Simulation summary

Ta4Mn in I4/m; r²SCAN; lowest zone-centre optic mode frequency (negative when imaginary): 119.0 cm^-1
Zr2Mg in I4/mmm; HSE; lowest zone-centre optic mode frequency (negative when imaginary): 145.9 cm^-1
Pd4AuSn in C2/m, uniaxially strained by -0.75% along [001]; SevenNet-0 (machine-learned potential); lowest zone-centre optic mode frequency (negative when imaginary): 65.77 cm^-1
Mg3Y3Zn2Al in P-62m; HSE; lowest zone-centre optic mode frequency (negative when imaginary): 97.27 cm^-1
CdHgTe2 in Pmn21, under 1 GPa; GGA-PBEsol; lowest zone-centre optic mode frequency (negative when imaginary): 19.18 cm^-1
YIrGa5 in P4/mmm; MACE-MPA-0 (machine-learned potential); lowest zone-centre optic mode frequency (negative when imaginary): 71.37 cm^-1
Cd2Zn3S2Te3 in R3m, under 1 GPa; GGA-PBEsol; lowest zone-centre optic mode frequency (negative when imaginary): 23.42 cm^-1
KSeO4 in P-1; MACE-MPA-0 (machine-learned potential); lowest zone-centre optic mode frequency (negative when imaginary): 44.29 cm^-1
W2N in P63/mmc, +3% isotropic strain within the (10-10) plane; HSE; lowest zone-centre optic mode frequency (negative when imaginary): 51.37 cm^-1
orthorhombic ZnGeN2 in Pna21, +1.5% isotropic strain within the (001) plane; GGA-PBEsol; lowest zone-centre optic mode frequency (negative when imaginary): 126.0 cm^-1; direction-averaged optical dielectric constant: 6.163; mean long-wavelength refractive index: 2.482; vs measured: ZnGeN2 (Pna21): refractive index = 2.34 (film, at 632.8 nm, in the basal plane, TM guided mode, assumed to be n_y)
MgGeN2 in Cm; GGA-PBEsol; lowest zone-centre optic mode frequency (negative when imaginary): 139.0 cm^-1; direction-averaged optical dielectric constant: 5.364; mean long-wavelength refractive index: 2.316
A7 Sb, +3% isotropic strain within the (10-10) plane; r²SCAN; lowest zone-centre optic mode frequency (negative when imaginary): 106.4 cm^-1
Gd2Si2O7 in C2/m; MACE-MPA-0 (machine-learned potential); lowest zone-centre optic mode frequency (negative when imaginary): 71.39 cm^-1
Al4PAsSb2 in R3m; HSE; lowest zone-centre optic mode frequency (negative when imaginary): 47.59 cm^-1
MgHg2Te3 in Cmc21; WC; lowest zone-centre optic mode frequency (negative when imaginary): 24.38 cm^-1
RaNaSF in P4/nmm; GGA-PBEsol; lowest zone-centre optic mode frequency (negative when imaginary): 59.44 cm^-1; direction-averaged optical dielectric constant: 3.825; mean long-wavelength refractive index: 1.956; n_e − n_o: -0.078